formula & case & method & remark & CBM depth below vacuum [eV] \\
\hline
PtSSe & sheet & HSE06@PBE & doubtful & 4.66 \\
ZrSnS4 & sheet, -0.5% biaxial strain in its plane & HSE06@PBE & - & 5.97 \\
BN & sheet & r2SCAN+D3(BJ) & - & 0.80 \\
ordered Sn0.5Si0.25Ge0.25Se2 & sheet & LDA & - & 5.66 \\
ordered GeS0.5Se0.5 & sheet & HSE06 & - & 3.09 \\
BiAsSTe2 & sheet, on the lattice of BiSbSTe2 & PBEsol+D3(BJ) & doubtful & 4.61 \\
Bi3SbS3Te3 & sheet & PBE+D3 & doubtful & 4.66 \\
ordered In0.5Ga0.5Se & sheet, +2% biaxial strain in its plane & HSE06@PBE & - & 4.08 \\
Bi2Te3 & sheet & r²SCAN & - & 4.15 \\
WSeS & sheet, +2.25% uniaxial strain along a shortest lattice vector & PBEsol+SOC & doubtful & 3.85 \\
ordered Hf0.5Ti0.5SSe & sheet, +1.5% uniaxial strain along a shortest lattice vector & r²SCAN & - & 5.45 \\
Sn3Se4S2 & sheet & HSE06@PBE & - & 4.96 \\
ordered Bi2S1.5Te1.5 & sheet & PBEsol & - & 5.08 \\
ZrSSe & sheet, -0.8% biaxial strain in its plane & vdW-DF-C09 & doubtful & 5.17 \\
MoO3 & sheet, +0.75% biaxial strain in its plane & PBE & - & 6.72 \\
ordered WS0.5Se1.5 & sheet, +2% uniaxial strain in its plane, at right angles to a shortest lattice vector & PW91 & doubtful & 3.71 \\
NiBrI & sheet & PBEsol & doubtful & 4.75 \\
SnS2 & sheet & LDA & - & 5.42 \\
TiSn3S8 & sheet, on the lattice of ZrSn3S8 & rSCAN & - & 6.11 \\
GeSSe & sheet & LAK & doubtful & 5.80 \\
MoSSe & sheet & MS2 & doubtful & 3.82 \\
HfZrN2Br2 & sheet, +1.5% uniaxial strain in its plane, at right angles to a shortest lattice vector & PBE & - & 4.31 \\
ordered Cd0.5Zn0.5Cl2 & sheet, +3.6% biaxial strain in its plane & HSE06@PBE & - & 3.86 \\
BiSbCl6 & sheet & PBEsol & - & 4.33 \\